- CsMo4S8 [P-1, triclinic]: r2SCAN+rVV10 density ρ 4.04 g/cm³, energy relative to the most stable decomposition products 54 meV atom⁻¹, atomisation energy per atom 4.79 eV atom⁻¹, N(EF) 0.16 per eV per atom
- Hg4ZrCl6 [P-31m, trigonal]: r2SCAN+rVV10 density ρ 6.92 g/cm³, energy relative to the most stable decomposition products 103 meV atom⁻¹, atomisation energy per atom 2.68 eV atom⁻¹, N(EF) 0.13 per eV per atom
- Cs2ZnF4 [I4/mmm, tetragonal]: r2SCAN+rVV10 density ρ 5.27 g/cm³, energy relative to the most stable decomposition products -8 meV atom⁻¹, atomisation energy per atom 3.87 eV atom⁻¹
- CaLa3Sb2 [I4mm]: GGA-PBEsol density ρ 6.25 g/cm³, N(EF) 1.08 per eV per atom